Calculated properties

crystal  case  functional  remark  result
α-cristobalite SiO₂(101) surface with 4.9 single silanol groups per nm²  band of the Hf-S stretch of SH bonded to Hf (mixed with the torsion of SH bonded to Hf; one mode per cell) at the reacting site after the step O-HfI3* + H2S → O-HfI2(SH)* + HI (earlier: HfI4 binds at O-H and loses I as HI), 1.6 nm² cell  rev-vdW-DF2  not checked against measurements; the product may have lower forms; less sure, as it couples to atoms that were held  IR intensity per cell with the field normal to the surface 0.2 km/mol
Si(111), with one H on each top Si atom  band of the rock of CH3 bonded to Si (the higher in wavenumber of 2 such; 3 modes per cell) at the reacting site after the step Si-H* + SiMe3(NMe2) → Si-SiMe3* + HNMe2, 1.2 nm² cell  DFT-PBEsol  not checked against measurements; the product may have lower forms; rough, from few k-points  infrared band strength per cell, summed over the two in-plane axes 170 km/mol